Computed values

r2SCAN ΔSCF run on underdense amorphous InGaZnO4 of density 5.24 g/cm³, Zn atom (neighbours O at 1.88, 1.90 and 1.91 Å; nearest metal Zn at 2.79 Å; 2.65 Å from the defect) at an O vacancy (charge +2; the missing O was bonded to 1 In, 1 Ga and 1 Zn; nearest metals In at 2.2 Å, Zn at 2.7 Å, Ga at 2.8 Å, Zn at 3.0 Å and Zn at 3.2 Å) (remark: not checked against measurements; a learned potential made the glass; without the cell's charged background, about 0.2 eV higher per unit of positive charge) finished: core-level Zn 2p binding-energy shift (relative to its element's mean in the defect-free film) = 0.24 eV
r2SCAN ΔSCF run on a-InZnO (In:Zn = 1:1), Zn atom (neighbours O at 1.95, 1.98 and 2.12 Å; H at 1.63 Å; nearest metal In at 2.95 Å; 1.63 Å from the defect) at an O vacancy holding one H (charge +1; as H on metal; the missing O was bonded to 1 In and 3 Zn; nearest metals Zn at 1.9 Å, Zn at 2.0 Å, Zn at 2.1 Å, Zn at 2.7 Å and In at 3.0 Å) (remark: not checked against measurements; a learned potential made the glass; includes a lasting rearrangement of the glass; without the cell's charged background, about 0.2 eV higher per unit of positive charge) finished: core-level Zn 2p binding-energy shift (relative to its element's mean in the defect-free film) = 0.27 eV
HSE06 ΔSCF on r2SCAN geometries run on amorphous In-Zn oxide (In:Zn = 1:3), Zn atom (neighbours O at 1.95, 1.95 and 2.00 Å; H at 1.58 Å; nearest metal Zn at 2.83 Å; 1.58 Å from the defect) at an O vacancy holding two H (charge 0; as two H on metals; the missing O was bonded to 1 In and 3 Zn; nearest metals Zn at 1.9 Å, Zn at 2.1 Å, Zn at 2.2 Å, In at 2.3 Å and Zn at 3.0 Å) (remark: not checked against measurements; a learned potential made the glass) finished: core-level Zn 2p binding-energy shift (relative to its element's mean in the defect-free film) = 0.19 eV
LAK ΔSCF on r2SCAN geometries run on amorphous In-Ga-Zn oxide (In:Ga:Zn = 3:1:1), Zn atom (neighbours O at 1.94, 2.00 and 2.00 Å; H at 1.93 Å; nearest metal In at 3.09 Å; 1.93 Å from the defect) at an O vacancy holding one H (charge +1; as H on metal; the missing O was bonded to 2 In and 2 Zn; nearest metals Zn at 2.0 Å, In at 2.1 Å, In at 2.4 Å, Zn at 2.6 Å and Zn at 3.1 Å) (remark: not checked against measurements; a learned potential made the glass; without the cell's charged background, about 0.2 eV higher per unit of positive charge) finished: core-level Zn 2p binding-energy shift (relative to its element's mean in the defect-free film) = 0.29 eV